Computed values

At the r2SCAN+rVV10 level, the etch step (*O)3Si(CH3) + H2O(g) → (*O)3Si(OH) + CH4(g) (H2O replacing CH3) on a-SiO2 surface at a coverage of 4.1 Si-CH3 nm⁻² (at the silicon atom originally bound to oxygen at 1.62, 1.64 and 1.67 Å and to carbon at 1.85 Å, with the 1.85 Å bond being cleaved, 1.45 nm² slab model) (remark: this method missed its lab check on barriers; may include the release of crowding strain; one patch of a glass that a learned potential made; one site of one small amorphous model) shows a barrier height ΔE‡ above the adsorbed pre-reaction complex of 2.04 eV, a transition-state energy relative to the separated reactants of 1.67 eV and an activation energy of the reverse reaction starting from the adsorbed products of 3.11 eV.